transition-state theory on ωB97M-V//r²SCAN+rVV10 gives the reaction O-H* + HfCp2Cl2 → O-Hf(C5H5)2Cl* + HCl (HfCp2Cl2 = dichlorobis(cyclopentadienyl)hafnium) at a full inhibitor layer of (dimethylamino)trimethylsilane (bound by SiMe3(NMe2) + H* → SiC3H9* + C2H7N; 2.8 per nm²), less one molecule per cell, on amorphous SiO2 surface bearing 4.1 OH groups per nm² (1.45 nm² surface unit cell, gas-phase pressure of 10 Pa) (remark: not checked against measurements; one patch of a glass that a learned potential made; the slab has a lower form; with estimated vibrations) a Arrhenius activation energy of the reaction from the adsorbed state (250 °C) of 1.43 eV, a log10 of the rate constant of the reaction from the adsorbed state in s⁻¹ (250 °C) of -2.1, a log10 of the reverse rate constant in s⁻¹ (250 °C) of 11.6, a Arrhenius activation energy of desorption of the gaseous product (250 °C) of 0.32 eV, a log10 of the rate constant of desorption of the gaseous product in s⁻¹ (250 °C) of 12.5 and a log10 of the reaction probability per collision (250 °C) of -11.3.
transition-state theory on PBE0-D3(BJ) gives the gas-phase reaction Rh(acac)(C2H4)2 + H2 → RhH(C2H4)2 + Hacac (acac: acetylacetonato) (remark: not checked against measurements; the saddle lies below the separated products; oxidative addition wasn't searched) a log10 of the rate per molecule in s⁻¹ under 100 Pa of the co-reactant (200 °C) of -6.9, a log10 of the rate per molecule in s⁻¹ under 100 Pa of the co-reactant (300 °C) of -4.9 and a log10 of the rate per molecule in s⁻¹ under 100 Pa of the co-reactant (400 °C) of -3.5.
r²SCAN predicts that the Cu adatom on Al/Cu-terminated D513 Cu2Al3(10-10) (most stable bulk-truncated termination) (remark: not checked against measurements; its lowest form is Cu on Al's site plus Al adatom; a lower form of the defect may exist; this ideal face wouldn't be stable in equilibrium) has an effective formation energy (against the bulk, stoichiometric crystal at 300 °C) of 0.40 eV.
binary-encounter-Bethe (BEB) theory on Hartree-Fock orbitals with an ωB97M-V threshold gives gaseous HfCp2Cl2 (name: dichlorobis(cyclopentadienyl)hafnium) (remark: not checked against measurements; Hartree-Fock's electronic state may differ from DFT's) an electron-impact ionization rate coefficient (Maxwellian electrons, kT = 2 eV) of 9.2e-16 m³/s, an electron-impact ionization rate coefficient (Maxwellian electrons, kT = 3 eV) of 7e-15 m³/s, an electron-impact ionization rate coefficient (Maxwellian electrons, kT = 5 eV) of 4.3e-14 m³/s and an electron-impact ionization rate coefficient (Maxwellian electrons, kT = 10 eV) of 2.2e-13 m³/s.
HSE06 on r²SCAN geometries (VASP) predicts that interstitial Pd atom at an intrinsic stacking fault (ISF) on (111) in cubic Si (elemental silicon) [Fd-3m] (q = 0, with respect to the lowest-energy site in the bulk) (remark: not checked against measurements) has a site energy (0.1 Å from the fault's middle, beside 6 Si) of -0.101 eV.
r²SCAN+rVV10 predicts that the reaction SiH4(g) → SiH3* + H* (dissociative adsorption; SiH3 goes to the Ga adatom and H to the N rest atom) at an adatom and the nearest rest atom (bare Ga and bare N) on GaN(000-1)-(2×2)-Ga_ad, clean surface (surface cell area 1.05 nm²) has a length of the new Si-Ga bond in the product of 2.37 Å and a length of the new H-N bond in the product of 1.02 Å.
r²SCAN+rVV10 predicts that a rearranged form of bare C54-TiSi2(001), after adsorbing 15.3 Cl per nm² (surface unit cell of 1.57 nm²) (remark: a rebuilt layer, which a real surface needn't reach; from a provisional projection) has a mean ICOHP of the intact back bonds to Si before the modification (surface Ti bonded to 1 Cl of the added atoms) of -1.66 eV and a mean ICOHP of the intact back bonds to Si after the modification (surface Ti bonded to 1 Cl of the added atoms) of -1.53 eV.
HSE gives V_O defect in amorphous In-Ga-Zn oxide, In/Ga/Zn = 4/1/1 (E_F − E_CBM = 0, Δμ = 0 with respect to ½O2) (remark: a learned potential made the glass; not checked against measurements) a standard deviation over samples of the lowest formation energy plus long-range migration barrier (charge +2) of 0.32 eV.
PBEsol + transition-state theory with r²SCAN vibrations gives a single Al vacancy at the mixed Al/Ni-terminated NiAl(110) surface (CsCl type) (ideal, unreconstructed surface) (remark: the same calculation in r2SCAN missed its lab check on pure metals' adatoms) a log10 of the defect's own diffusion coefficient in cm²/s at 300 °C (along [001]) of -12.0, a log10 of the surface mass-transport diffusivity δD in cm³/s at 100 °C (along [001], stoichiometric crystal) of -48.0, a log10 of the surface mass-transport diffusivity δD in cm³/s at 300 °C (along [001], stoichiometric crystal) of -34.7 and a log10 of the surface mass-transport diffusivity δD in cm³/s at 400 °C (along [001], stoichiometric crystal) of -31.1.
GGA-PBEsol predicts that rutile TiO2 with 2 Al for Ti and 1 O vacancy in 8 formula units (lowest arrangement found, (110) film clamped to the lattice of SnO2, space group P1, the ideal rutile cell's axes a ≤ b) (remark: not checked against measurements; undoped rutile TiO2 comes out much too soft; includes local shifts around the defects) has a mean polar displacement of Ti along a of 0.003 Å, a mean polar displacement of Ti along b of 0.034 Å and a mean polar displacement of Ti along c of 0.093 Å.
rev-vdW-DF2//r²SCAN+rVV10 gives the reaction Mo(NMe2)4 → MoC8H24N4* (in which the surface's N-Si bond parts; Mo(NMe2)4 = tetrakis(dimethylamido)molybdenum) on amorphous Si3N4 with 4.3 NH2 and 4.3 NH per nm² (1.16 nm² cell) (remark: r2SCAN+rVV10 missed its lab check on barriers; a structure isn't fully relaxed; its edge-sharing tetrahedra may be unusually reactive; one patch of a glass that a learned potential made; the slab has a lower form) a transition-state energy (relative to the separated reactants) of 0.81 eV.
r²SCAN-D4//ωB97X-D3(BJ) predicts that the gas-phase dissociative ionization e⁻ + TaEtCl2 → TaEtCl⁺ (rearranged) + Cl + 2 e⁻ (remark: not checked against measurements; a ground state's spin is unsure) has a thermochemical threshold energy at 0 K of 11.66 eV.
transition-state theory on optB88-vdW//r²SCAN+rVV10 (no better than guessing on published processes) predicts that the initial uptake of HfCl4 after the inhibitor aniline (100 Pa; a layer with a one-molecule gap in each cell wherever it stays) on bare (100) face of TiN vs. amorphous SiO2 with 4.1 OH per nm² (under 10 Pa of precursor) (remark: r2SCAN+rVV10 missed its lab check on sticking probabilities; first steps on ideal surfaces, not a film's selectivity; one patch of a glass that a learned potential made; the slab has a lower form; this approach missed its lab check on selectivity; uptake on TiN(100) is rough) has a log10 of the uptake rate on TiN(100) over that on SiO2 (150 °C) of -1.8, a log10 of the uptake rate on TiN(100) over that on SiO2 (250 °C) of -2.2 and a log10 of the uptake rate on TiN(100) over that on SiO2 (350 °C) of -2.3.
r²SCAN predicts that Fe [Im-3m] (in tension along [111], other stresses relaxed) (remark: functionals differ widely for this metal) has a true tensile stress (at 1% tensile strain) of 2.57 GPa, a true tensile stress (at 2.5% tensile strain) of 6.01 GPa, a true tensile stress (at 5% tensile strain) of 10.4 GPa, a true tensile stress (at 7.5% tensile strain) of 13.4 GPa, a true tensile stress (at 10% tensile strain) of 16.3 GPa and a true tensile stress (at 12.5% tensile strain) of 18.8 GPa.
RPBE ΔSCF on r²SCAN+rVV10 geometries gives a C atom (bonded to 3 H and C; one of 3 alike) of gaseous triethoxyborane (B(OEt)3) (isolated molecule) a core-level C 1s binding energy (from the vacuum level, calibrated to one measured line) of 290.46 eV and a core-level C 1s binding-energy shift (relative to C bonded to 4 H in gaseous CH4) of -0.38 eV.
DD-r²SCAN gives Si on Y's site next to interstitial H in cubic Y2O3 [Ia-3] (in its lowest form at each charge) (remark: not checked against measurements) a lowest principal value of the elastic dipole (positive if it expands the crystal) (charge 0) of -1.5 eV, a middle principal value of the elastic dipole (positive if it expands the crystal) (charge 0) of -1.5 eV and a highest principal value of the elastic dipole (positive if it expands the crystal) (charge 0) of 5.4 eV.
r²SCAN gives an O atom (bonded to 3 Ga; 4.00 Å from the defect) at an O vacancy holding one H (charge -1; as H on metal; the missing O was bonded to 3 Ga; nearest metals Ga at 1.6 Å, Ga at 1.9 Å, Ga at 2.4 Å, Ga at 3.2 Å and Ga at 3.5 Å) in amorphous Ga2O3 (remark: such values missed their lab check; a learned potential made the glass; metals trap two of the electrons, and in HSE06 such forms are almost never as stable as charge +1) a quadrupole coupling C_Q of ¹⁷O of 4.92 MHz and a field-gradient asymmetry η of 0.20.
RPBE//rev-vdW-DF2 gives cyclo-CH(SiI3)CHCHCHCH_ads at the Ni/Si-terminated NiSi(111) surface (remark: the same calculation in rev-vdW-DF2 missed its lab check) an adsorption energy (negative if bound) of -0.52 eV and a formation energy (against HI(g), SiH4(g), CH4(g) and H2(g)) of 4.35 eV.
rev-vdW-DF2 gives an ordered monolayer of the phosphonic acid C12H11O3P (R-PO(OH)2 → RPO3H* + H*, R = biphenyl-4-yl, H* on a surface anion) on bare monoclinic HfO2(001) substrate (2.53 molecules/nm², 2 per cell) (remark: protons moved, so the layer isn't quite the equation's product; includes a rearrangement of the surface) a mean number of bonds to the surface of 4 per molecule and a mean bond length from the molecule's O to the surface's Hf of 2.26 Å.
ωB97M-V//ωB97X-D3(BJ) predicts that gaseous TiBr (name: titanium monobromide) has a vertical ionization energy of 6.95 eV.
PBE0-D3(BJ) predicts that the gas-phase reaction SiH3(nPr) → SiH2 + C3H8 has a magnitude of the transition state's imaginary frequency of 1193 cm-1, a Si-H distance in the transition state (breaking bond) of 1.501 Å, a Si-C distance in the transition state (breaking bond) of 2.262 Å and a C-H distance in the transition state (forming bond) of 1.551 Å.
ωB97X-D3(BJ) predicts that gaseous Ag(N2) (name: (dinitrogen)silver) has a harmonic wavenumber (mode 1 of 3 in ascending order) of 34 cm-1, a harmonic wavenumber (mode 2 of 3 in ascending order) of 67 cm-1 and a harmonic wavenumber (mode 3 of 3 in ascending order) of 2491 cm-1.
CCSD(T)//PBE0-D3(BJ) predicts that the gas-phase reaction SiMe(OMe)3 + HF → SiF(OMe)3 + CH4 (remark: not checked against measurements; the barrier from the reactants' complex may be much higher) has an activation enthalpy at 298 K (one step, from separated reactants) of 144.0 kJ/mol.
HSE06 on r²SCAN geometries predicts that an H atom (of a hydroxyl; nearest O at 0.991 and 1.71 Å; its O has Ga at 1.87 Å (which has 4 O), In at 2.21 Å (6 O)) at interstitial H (charge +1; as a hydroxyl; nearest metals Ga at 2.4 Å, Ga at 2.5 Å, In at 2.5 Å, In at 2.6 Å and Zn at 3.3 Å) in amorphous InGaZnO4 (remark: such values missed their lab check, which had only other elements; a learned potential made the glass) has a quadrupole coupling C_Q of ²H of 0.210 MHz and a field-gradient asymmetry η of 0.13.